Computed values

Within ωB97M-V/SMD//B3LYP-D4, the second transition state (TS2) in the mechanism by which H2SO4 cleaves the Ge–O bond of Ge(OH)3-OGe(OH)3 (a cluster representing GeO2) in water (3 further explicit waters, etchant at 1 mol/L, its parts already together, associative path; at this point: H transfer) is found to have a Ge(central)–O(leaving) Wiberg index of 0.52, a central Ge atomic charge (IAO) of 1.75 e and an IAO partial charge of the leaving oxygen atom of -0.83 e. Within DFT-r2SCAN, a Ga atom (bonded to 4 O; 3.27 Å from the defect) at an O vacancy (charge +2; the missing O was bonded to 3 Ga; nearest metals Ga at 2.2 Å, Ga at 2.2 Å, Ga at 2.8 Å, Ga at 3.3 Å and Zn at 3.4 Å) in a-GaZnO (Ga:Zn = 2:1) (remark: not checked against measurements; a learned potential made the glass; includes a lasting rearrangement of the glass; without the cell's charged background, about 0.2 eV higher per unit of positive charge; with the core hole its sign may differ) is found to have a Ga 1s XPS binding energy shift (initial-state approximation) referenced to the mean of all Ga sites in the defect-free film of 0.27 eV and a defect-induced initial-state shift in the Ga 1s binding energy of the same atom of 0.11 eV. the Al-terminated θ-CuAl2(110) / 4 atomic planes of W2N (fcc metal with ordered N in half of its octahedral holes)(001) / Al-terminated θ-CuAl2(110) junction (listed from the bottom up, matched at 5:6:5 surface cells, strained by up to 3.7%, each crystal's close-packed rows turned from the last one's by 16° then 16°) was studied in DFT-r2SCAN (remark: this method missed its lab check; an idealized interface; a lower structure may exist), where its Wa, W2N/overlying CuAl2 interface equals 2.24 J m⁻². Within DFT-HSE06, the (Al_{Hf}–V_{O}) defect complex in ordered Hf0.5Zr0.5O2 (Pc) (polar orthorhombic phase, Hf and Zr in alternate (001) planes, charge 0, spin 1/2, on the O site with 2 Hf and 2 Zr at a mean 2.19 Å, about C1 symmetry, nucleus: Zr with 6 O at 2.03 to 2.26 Å, 3.52 Å from the atom with the most spin) (remark: not checked against measurements) is found to have a CQ(⁹¹Zr) of -52.5 MHz and an asymmetry parameter η of 0.27. the reactant complex of the gas-phase reaction Si(CH3)2(N(CH3)2)2 + Si(OH)(NH2)3 → Si(CH3)2(N(CH3)2)(OSi(NH2)3) + HN(CH3)2 (singlet; second reactant: a molecular model of a silanol on nitride; surface modeled: silicon nitride) was studied in ωB97X-D3(BJ), where its hydrogen–nitrogen distance for the bond that the reaction forms equals 1.84 angstrom and its Mayer bond order of the H–N bond formed in the reaction equals 0.09. The reaction Ge (adatom) + Al (top layer) → Ge (top layer) + Al (adatom) (an adatom's exchange into the top layer) on clean AlN(11-20) (1.07 nm² cell) was studied in rev-vdW-DF2//r2SCAN+rVV10 (remark: not checked against measurements; a higher saddle may lie on the way), where its activation energy barrier (Ea) equals 2.53 eV and its reverse activation barrier Ea(rev) equals 1.39 eV. Within optB88-vdW//r2SCAN+rVV10, the reaction Hf(MeCp)2Me(OMe) → Hf(MeCp)2(OMe)* + Me* (opening one of the surface's Si-Si bonds; Hf(MeCp)2Me(OMe) = methoxo(methyl)bis(methylcyclopentadienyl)hafnium) on dimerized Si(100)-(2×1) surface saturated with one H atom per dimer atom (simulation cell cross-section 1.18 nm²) (remark: not checked against measurements) is found to have a reaction energy from the separated reactants to the adsorbed products of -0.88 eV. The F_{Se} defect in As1 Ge1 Se1 (Pnna) was studied in DD-RSH-CAM, where its d_min(F–Ge), q = +1 equals 1.90 angstrom, its magnitude of the F displacement from its lattice site for defect charge +1 equals 0.86 angstrom, its d_min(F–Ge), q = 0 equals 1.75 angstrom, its magnitude of the F displacement from its lattice site for defect charge 0 equals 0.82 angstrom, its d_min(F–Ge), q = -1 equals 1.83 angstrom and its magnitude of the F displacement from its lattice site for defect charge -1 equals 1.07 angstrom. A free-standing 0.69 nm thick (111) film of TiAl (P4/mmm) (indices of the four-atom cell, 3 atomic layers) was studied in PBEsol on rescaled r2SCAN geometries (remark: not checked against measurements), where its formation energy per atom relative to the parent bulk crystal at 0 K equals 0.539 eV per atom and its (E − E_bulk)/A at 0 K (A the nominal surface area) equals 1.89 J m⁻². the gas-phase dissociative electron attachment e⁻ + ScMe2 → ScMe + CH3⁻ was studied in ωB97M-V//ωB97X-D3(BJ) (remark: not checked against measurements; spin-contaminated), where its thermodynamic energy threshold E_thr at 0 K equals 2.48 eV. Within transition-state theory on r2SCAN+rVV10, dimethylbis(methylcyclopentadienyl)hafnium adsorbed on hydroxylated monoclinic ZrO2(-111), with 4.5 bridging OH per nm² (1.33 nm² cell, gas at 10 Pa) (remark: not checked against measurements) is found to have a log10 of the equilibrium fractional coverage by the intact molecule at 250 °C, ignoring reactions of -4.0. The Ga_{Cu} defect in Cu (Fm-3m) was studied in r2SCAN + defect scattering theory, where its residual resistivity increase per at.% of defects, dilute limit equals 1.22 μΩ cm per at.%. Within r2SCAN+rVV10//rev-vdW-DF2, Co(NO) adsorbed on the Co/Si-terminated CoSi(100) surface (remark: the same calculation in rev-vdW-DF2 missed its lab check; the slab's lower magnetic state isn't used) is found to have an energy of formation from Co(s), NH3(g), H2O(g) and H2(g) of 2.75 eV. Within DD-PBE0 on HSE06 geometries, interstitial Pt in β-Si3N4 (P63/m) (charge -1, spin 1/2, about C3h symmetry, nucleus: Si with 4 N at 1.76 to 1.78 Å, 2.58 Å from the atom with the most spin, mean of 3 alike) (remark: this charge is never the stable one; the isotropic part lacks core polarization) is found to have a ²⁹Si a_iso of 6.33 MHz and an anisotropic ²⁹Si hyperfine constant b (A∥ = a + 2b) of -2.79 MHz. Within transition-state theory on ωB97M(2)//PBE0-D3(BJ), the gas-phase reaction Hf(NHiPr)(NMe2)3 → HfH(NMe2)3 + HN=CMe2 (remark: not checked against measurements; the saddle lies below the separated products) is found to have a log10(k∞/s⁻¹) at 200 °C of -3.9, a log10(k∞/s⁻¹) at 300 °C of -1.0 and a log10(k∞/s⁻¹) at 400 °C of 1.1. Al1 Au2 Ti1 (Fm-3m) was studied in DFT-r2SCAN (remark: not checked against measurements; the lattice has imaginary phonons at 295 K in one or more functionals), where its ρ₀λ product (constant mean free path approximation) equals 13.4 ×10⁻¹⁶ Ω m². antipolar o-HfO2 (Pbca) with 3.12% Mg cation substitution compensated by 1.56% vacancies on the O sublattice (Hf31MgO63 SQS supercell, one configuration, matched to the polar phase's (001) plane at -3% biaxial strain, own lowest-energy orientation) was studied in DFT-r2SCAN (remark: not checked against measurements), where its relative energy (polar Pca2_1 film = 0) equals -85.4 meV per formula unit. Within B2GP-PLYP-D3(BJ)//ωB97X-D3(BJ), the gas-phase bond fission of GaHI yielding GaH + I (remark: not checked against measurements) is found to have a bond dissociation energy at 0 K of 1.78 eV. The V_{Si} defect in zinc-blende SiC (3C polytype, charge -1, spin 3/2, about Td symmetry, nucleus: C with 4 Si at 1.88 to 1.91 Å, 2.96 Å from the atom with the most spin, mean of 12 alike) was studied in DD-PBE0 on HSE06 geometries, where its isotropic ¹³C hyperfine coupling constant equals 4.70 MHz, its ¹³C anisotropic hyperfine parameter b (A∥ = a + 2b) equals 1.24 MHz and its Voronoi atomic spin population ρ equals 0.033 electrons. the surface reaction Ru(CH2C(CH)CH2)_ads → Ru_ads + CH2C(CH)CH2_ads on Ru(0001) was studied in optB88-vdW//rev-vdW-DF2 (remark: this method puts whole depositions too far uphill), where its ΔE of reaction with adsorbates at infinite separation equals 0.32 eV. A Zn atom (bonded to 4 O; to 5 O without the defect; 2.53 Å from the defect) at an O vacancy (charge +2; the missing O was bonded to 1 In, 1 Ga and 1 Zn; nearest metals Ga at 2.1 Å, In at 2.5 Å, Zn at 2.5 Å, In at 3.3 Å and Ga at 3.4 Å) in amorphous InGaZnO4 of low density (4.75 g/cm³) was studied in DFT-r2SCAN (remark: not checked against measurements; a learned potential made the glass; without the cell's charged background, about 0.2 eV higher per unit of positive charge; with the core hole its sign may differ), where its Zn 1s XPS binding energy shift (initial-state approximation) referenced to the mean of all Zn sites in the defect-free film equals 0.23 eV and its defect-induced initial-state shift in the Zn 1s binding energy of the same atom equals 0.51 eV. Within harmonic transition-state theory on optB88-vdW//rev-vdW-DF2, the surface reaction CH3CHCH(ads) + O(ads) → CH3CHC(ads) + OH(ads) on Co(0001) (remark: the same calculation in rev-vdW-DF2 missed its lab check on barriers) is found to have a log10 of the forward rate constant in s⁻¹ at 200 °C, per site at unit coverages of 3.2, a log10 of the forward rate constant in s⁻¹ at 300 °C, per site at unit coverages of 5.0, a log10 of the forward rate constant in s⁻¹ at 400 °C, per site at unit coverages of 6.2 and a log10 of the site-normalized backward rate constant in s⁻¹ at unit coverages, 300 °C of 4.7. Within r2SCAN+rVV10, the etch step *PtO + *O → PtO2(g) (the Pt is an adatom, and takes O from the terrace) on Pt(111) with 0.9×10¹⁴ O/cm² on its terrace (1.07 nm^2 surface supercell) (remark: its electronic state is in doubt) is found to have a transition-state Bader charge of the reacting O atom of -0.76 e. P21/c Hf0.5Zr0.5O2 co-doped with 6.25% La and 3.12% Ge on the cation sublattice, charge-compensated by vacancies on 1.56% of O sites (unstressed, disorder represented by a single Zr15Hf14La2GeO63 quasirandom cell) was studied in DFT-HSE06 (remark: not checked against measurements), where its computed band gap Eg (counting any defect levels) equals 5.08 eV. Within ωB97M-V//ωB97X-D3(BJ), H⁻ formation from gas-phase CHF2O⁻ by neutral loss of COF2 (parent molecule: difluoromethoxy radical) (remark: not checked against measurements) is found to have a reaction energy for dissociation at 0 K of 3.12 eV. Within DFT (LDA), wurtzite Al0.67Sc0.33N alloyed with Ga at 8.33% of the cation sites (film orientation (0001), +2% biaxial strain, single quasi-random Al28Sc16Ga4N48 supercell, mono-domain) (remark: not checked against measurements) is found to have a piezoelectric tensor component e33 of 3.67 C/m², a piezoelectric tensor component e31 of -0.81 C/m², a piezoelectric tensor component e15 of -0.15 C/m² and an effective thin-film piezoelectric coefficient e31,f of -4.26 C/m². Within CCSD(T)//ωB97X-D3(BJ), the loss of I⁻ from SnBr2I on gas-phase electron attachment to leave neutral SnBr2 (remark: not checked against measurements) is found to have a thermodynamic energy threshold E_thr at 0 K of -2.16 eV. Within transition-state theory on optB88-vdW//r2SCAN+rVV10, MoCl5 adsorbed on a full inhibitor layer of bis(dimethylamino)dimethylsilane (bound by SiMe2(NMe2)2 + H* → SiC4H12N* + C2H7N; 2.0 per nm²) on a-TiO2 with a surface OH coverage of 4.1 per nm² (simulation cell cross-section 1.46 nm²) (remark: not checked against measurements; one patch of a glass that a learned potential made; the adsorbed precursor is ionized, so this holds only at about one per cell; with estimated vibrations) is found to have an Ea(molecular desorption, 400 °C) in the Arrhenius rate law of 0.88 eV, a base-10 logarithm of the rate constant for desorption of the intact molecule in s⁻¹ at 250 °C of 8.0, a base-10 logarithm of the rate constant for desorption of the intact molecule in s⁻¹ at 400 °C of 9.9 and a base-10 logarithm of the rate constant for desorption of the intact molecule in s⁻¹ at 550 °C of 11.1. Within r2SCAN+rVV10, wurtzite AlN with 8.33% Mg and 8.33% Hf on the cation sublattice (film orientation (0001), +1% biaxial strain, single quasi-random Al40Mg4Hf4N48 supercell, mono-domain) (remark: not checked against measurements) is found to have a C11 of 343 GPa, a C12 of 130 GPa, a C13 of 115 GPa, a C33 of 276 GPa and a C44 of 115 GPa. Within r2SCAN-D4/SMD//B3LYP-D4 with 12 explicit outer waters, the aqueous equilibrium [Fe(H2O)6]³⁺ + P2O7⁴⁻ ⇌ [Fe(HP2O7)(OH)(H2O)3]⁻ + 2 H2O (ligand, in any protonation state: pyrophosphate) (remark: the same calculation in ωB97M-V/SMD missed its lab check; the method's mean absolute error on like measurements is 1.9 log units) is found to have a common logarithm of the equilibrium binding constant at 25 °C of 15.6. a Ga vacancy near the interface of amorphous SiO2 on amorphous InGaZnO4 (model 2) (within non-crystalline InGaZnO4, 2.4 Å from interface no. 1) was studied in DFT-HSE06 (remark: one site in one model; a metastable level; the glass itself may hold the carrier; the defect moves or rebonds away from this site; includes a wider rearrangement of the stack; this method missed its lab check), where its thermodynamic transition level ε(+1/0) relative to the valence band maximum of amorphous InGaZnO4 equals 2.00 eV, its thermodynamic transition level ε(0/-1) relative to the valence band maximum of amorphous InGaZnO4 equals 1.77 eV and its thermodynamic transition level ε(-1/-2) relative to the valence band maximum of amorphous InGaZnO4 equals 2.44 eV. Within DFT-r2SCAN, a hydroxyl's H at an O vacancy holding two H (charge +2) in a-InGaO (In:Ga = 1:1) (remark: such values missed their lab check, which had only other elements; a learned potential made the glass; some sites aren't minima in HSE06) is found to have a magnitude of the ²H NQCC C_Q, 4-site average of 0.243 MHz, a lower end of the range of ²H C_Q magnitudes at 4 sites of 0.190 MHz, an upper end of the range of ²H C_Q magnitudes at 4 sites of 0.283 MHz and a ²H C_Q magnitude std. dev. (1σ, 4 sites) of 0.039 MHz.